First-principles data

Task: estimate the PET-MAD-S 1.6 (machine-learned potential) result for NbTaW2Mo4 [P4/mmm].
Answer: G_Hill 96.93 GPa, E_Hill 248.1 GPa, elastic stiffness c11 313.9 GPa, elastic stiffness c12 128.2 GPa, elastic stiffness c13 120.8 GPa and elastic stiffness c33 323.8 GPa

Q: What does r2SCAN+D3(BJ) give for TaZrS4 [Cm]?
A: The ΔEf is -1.42 eV per atom.

Task: estimate the BEEF-vdW result for ordered GaP0.6Sb0.4 [I-4m2] (in the unit cell of In5P3Sb2).
Answer: calculated VBM–CBM gap 0.00 eV

Task: estimate the DFT (r2SCAN) result for AgNa3Br3I [Pm-3m].
Answer: highest Γ-point phonon frequency of the simulation cell 203.5 cm-1

Task: estimate the DFT (PBEsol) result for ZnAlV6 [Pm-3] (remark: without LO-TO splitting).
Answer: highest phonon wavenumber at q = 0 (without LO–TO splitting) 367 cm-1

Q: What does DFT (r2SCAN) give for Ti5Pt [Cmmm]?
A: The elastic Debye temperature θD is 318.2 K.

Task: estimate the rVV10 result for PbSnGe2Te6 [P312] (remark: without LO-TO splitting).
Answer: highest phonon wavenumber at q = 0 (without LO–TO splitting) 244 cm-1

Task: estimate the DFT (LDA) result for Rb2KTlBr4 [P2/m].
Answer: calculated minimum direct band gap 3.422 eV

Task: estimate the SevenNet-0 (machine-learned potential) result for Ca2CdAsSb [Cmc21].
Answer: G_Hill 12.49 GPa, E_Hill 33.49 GPa, Poisson's ratio (Voigt–Reuss–Hill average) 0.341, longitudinal sound velocity vl (polycrystalline) 3.355 km/s, polycrystalline shear wave velocity 1.648 km/s and elastic Debye temperature θD 181.2 K

Q: What does PET-MAD-S 1.6 (machine-learned potential) give for BaPdTe [P-6m2]?
A: The ΔEf is -1.38 eV per atom.

Task: estimate the PET-OMat-S (machine-learned potential) result for LiNaK2S2 [P-4m2].
Answer: lowest ω_opt(Γ) (< 0 if imaginary) 87.80 cm-1

Q: What does MVS give for Ag2CdGeS2Se2 [Fmm2] (remark: doubtful)?
A: The hole conductivity effective mass (directional harmonic mean) is 0.833 m_0.